DFT results

orthorhombic Ag5Au2In [Pbam]
functional: r²SCAN
number of 5p electrons per indium atom in filled states: 2.6
occupied In 5p band center relative to the Fermi level: -3.67 eV

lacunar spinel GaV4Se8 [F-43m]
functional: r²SCAN
number of 4s electrons per gallium atom in filled states: 1.1
occupied Ga 4s band center relative to the Fermi level: -8.16 eV
number of 4p electrons per gallium atom in filled states: 1.7
number of 3d electrons per vanadium atom in filled states: 3.8
occupied V 3d band center relative to the Fermi level: -2.49 eV
number of 4p electrons per selenium atom in filled states: 4.5